With DFT-r2SCAN, we obtain for a neutral missing vanadium atom in VAu₃ (I4/mmm) (32 atoms per supercell) a density of states within about 0.4 eV of the Fermi level of 0.628 states/eV per atom, a spin polarisation near the Fermi level of 4.45 %, a net spin moment of the cell of 2.76 μB and a largest spin moment on one atom of 2.571 μB.
With DFT-r2SCAN, we obtain for In4SbTe3 (I4/mmm) a density of states within about 0.4 eV of the Fermi level of 0.337 states/eV per atom.
Calculations on Sn-site Cd in L12 Pt₃Sn (Pm3̄m) (1 out of 8) with DFT-HSE06 yield a density of states within about 0.4 eV of the Fermi level of 0.333 states/eV per atom.
Calculations on Ag substituting for Cu in NbCo2Cu (Fm-3m) (1 in 8) with vdW-DF-cx yield a density of states within about 0.4 eV of the Fermi level of 0.623 states/eV per atom.
Calculations on Ta-site Hf in Ta₄Mo₅ (I4/mmm) (1 out of 12) with DFT (LDA) yield a density of states within about 0.4 eV of the Fermi level of 0.706 states/eV per atom.
Calculations on Zr-site Hf (14-fold site) in Zr₆TiBi₂ (P6̄2m) (16.7% Hf-doped) with DFT-PBEsol yield a density of states within about 0.4 eV of the Fermi level of 0.789 states/eV per atom.
With DFT-PBEsol, we obtain for a neutral missing In atom (site 1 of 2) in In₃GaN₂As₂ (Amm2) (32 atoms per supercell) a density of states within about 0.4 eV of the Fermi level of 0.237 states/eV per atom.
Calculations on a neutral missing Hf atom (12-fold site) in Hf₂Zr₂O (P4/mmm) (40 atoms per supercell) with DFT-PBEsol yield a density of states within about 0.4 eV of the Fermi level of 0.839 states/eV per atom.
Calculations on Zr₁₀Si₇ (P3̄1m) with r2SCAN+rVV10 yield a density of states within about 0.4 eV of the Fermi level of 0.562 states/eV per atom.
With vdW-DF3-opt2, we obtain for Pd-site As in A15 V₃Pd (Pm3̄n) (1 out of 8) a density of states within about 0.4 eV of the Fermi level of 1.208 states/eV per atom.
Calculations on V2PdAg (C2/m) with BLYP yield a density of states within about 0.4 eV of the Fermi level of 1.145 states/eV per atom.
Calculations on Ag2Au6Al (Immm) with DFT-r2SCAN yield a density of states within about 0.4 eV of the Fermi level of 0.293 states/eV per atom.
Calculations on Tl2TaCl6 (P-3m1) with vdW-DF-C09 yield a density of states within about 0.4 eV of the Fermi level of 0.694 states/eV per atom.
Calculations on Hf₂Zr₂NbS₁₀ (P3̄m1) with SG4 yield a density of states within about 0.4 eV of the Fermi level of 0.214 states/eV per atom.
With N12-SX, we obtain for Hf substituting for Ti in L12 TiAl3 (Pm-3m) (1 in 8) a density of states within about 0.4 eV of the Fermi level of 0.406 states/eV per atom.
Calculations on Ca₃ZnAl₃Sn₂ (P31m) with HISS yield a density of states within about 0.4 eV of the Fermi level of 0.274 states/eV per atom.